rVV10 run on hexagonal graphite (carbon), uniaxial strain ε = +0.75% along [1-100] finished: energy relative to the unstrained cell = 1.509 meV/atom, uniaxial stress, positive in tension = 7.490 GPa
PBEsol run on CsAlS2 [C2/c], uniaxial strain ε = -2.25% along [010] finished: mean electron mass = 0.32 m_e
PBEsol run on LuSe2 [Pmmn], uniaxial strain ε = +3% along [100] (remark: doubtful: the k-mesh, or the interpolation on it, may be too coarse) finished: energy relative to the unstrained cell = 1.519 meV/atom
evGW0@r2SCAN run on HP1-SiS2 [P21/c], +3.6% shear strain between [010] and [100] finished: calculated band gap = 5.16 eV